Computed values

- silver gold aluminum sulfide (AgAuAl$_{2}$S$_{4}$) (P3m1, No. 156), 1 + 1 superlattice: DFT-PBEsol volume 17.8 Å^3/atom
- Ti$_{8}$VMo intermetallic (P4/m, No. 83), 1 + 1 superlattice: PET-MAD-S 1.6 (machine-learned potential) formation energy 0.02 eV per atom
- Er$_{2}$SbSe (R-3m, No. 166): DFT-HSE06 computed electronic band gap 0.00 eV
- MnSeTe, 2D slab, two layers, parallel, Se over Mn: HSE03 (remark: doubtful) workfunction 4.89 eV
- GeSeSnTe (R3m, No. 160): DFT-r2SCAN (remark: doubtful) direction-averaged hole mass m$_{h}$ (harmonic mean) 0.187 mₑ
- fluorite-type O$_{2}$Sn: rev-vdW-DF2 density of states N(E) averaged over approximately E$_{F}$ ± 0.4 eV 0.315 states/eV per atom, shear modulus (VRH average) 48.24 GPa, Hill-averaged Young's modulus 132.4 GPa, elastic stiffness constant C$_{11}$ 443.1 GPa, elastic stiffness constant C$_{12}$ 38.40 GPa, elastic stiffness constant C$_{44}$ 6.98 GPa; vs measured: O2Sn (P42/mnm): shear modulus 101.7 GPa, Young's modulus 263 GPa (298 K)
- V$_{5}$Cr intermetallic (Cmmm, No. 65): TPSS computed electronic band gap 0.00 eV
- Cr4AsP (P4/mmm), 1 + 1 superlattice: DFT-HSE06 (remark: not the ground state) magnetic moment 2.20 μ_B/atom
- Au$_{3}$CuIn intermetallic (P3m1, No. 156): DFT-PBEsol formation energy 0.01 eV per atom
- Ba3STeSe (P2/m, monoclinic), m/n superlattice, m = 1, n = 1: DFT-PBEsol (remark: doubtful) average electron effective mass 0.37 mₑ
- MnNiSSe (Pmm2, No. 25), 1 + 1 superlattice: r²SCAN+rVV10 volume 17.1 Å^3/atom
- BaMg$_{3}$Ag$_{2}$ intermetallic (P6/mmm, No. 191): DFT-r2SCAN computed electronic band gap 0.00 eV
- rubidium strontium calcium phosphide (Rb$_{2}$SrCaP$_{2}$) (P-4m2, No. 115): BEEF-vdW direction-averaged hole mass m$_{h}$ (harmonic mean) 1.165 mₑ, shear modulus (VRH average) 9.86 GPa, Hill-averaged Young's modulus 25.59 GPa, elastic stiffness constant C$_{11}$ 41.97 GPa, elastic stiffness constant C$_{12}$ 6.02 GPa, elastic stiffness constant C$_{13}$ 14.52 GPa
- U$_{2}$CuAuSn$_{2}$ intermetallic (P-3m1, No. 164), 2 + 2 superlattice: rVV10 magnetic moment 0.92 μ_B/atom
- GeSSe (P2$_{1}$/c, No. 14), 2 + 2 superlattice: r²SCAN-L computed electronic band gap 1.92 eV
- rhenium molybdenum boride (ReMoB$_{2}$) (I-4m2, No. 119), 1 + 1 superlattice: DFT-r2SCAN volume 10.1 Å^3/atom
- HfZrTi2Te8 (P2/m), 2 + 2 superlattice: r²SCAN-L density of states N(E) averaged over approximately E$_{F}$ ± 0.4 eV 0.427 states/eV per atom
- Ti$_{6}$SnPb intermetallic (Pm-3, No. 200), 1 + 1 superlattice: PBEsol+DMFT computed electronic band gap 0.00 eV
- indium sulfide (InS) (Pnnm, No. 58): DFT-PBEsol strong-absorption edge at α = 10 × 10⁴ cm⁻¹ 1.865 eV, R at 589 nm 36.89 %, RI at 589 nm 3.970, optical constant k at λ = 589 nm 0.679, RI at 193 nm 1.741, optical constant k at λ = 193 nm 2.190
- YCu3AsP (P3m1), 1 + 1 superlattice: DFT-HSE06 (remark: doubtful: it includes the strain energy of another functional's geometry) formation energy -0.67 eV per atom
- Ru2BiSb (P21/c), 2 + 2 superlattice: DFT-r2SCAN mean bond length at the Sb site for 6-fold coordination 2.640 Å, mean bond length at the Bi site for 6-fold coordination 2.809 Å
- Ti$_{5}$Cr intermetallic (P-62m, No. 189): DFT-PBEsol volume 15.8 Å^3/atom
- Ti3S (Cmcm): PET-OMAD-S (machine-learned potential) shear modulus (VRH average) 51.35 GPa, Hill-averaged Young's modulus 136.2 GPa, ν (Hill average) 0.326, v$_{L}$ (polycrystal) 6.325 km s⁻¹, polycrystalline transverse sound velocity 3.211 km s⁻¹, Debye temperature from elastic wave velocities 438.0 K
- AgBaBiPdSb (Pma2, No. 28), 2 + 2 superlattice: vdW-DF-cx (remark: doubtful: it includes the strain energy of another functional's geometry) formation energy -0.63 eV per atom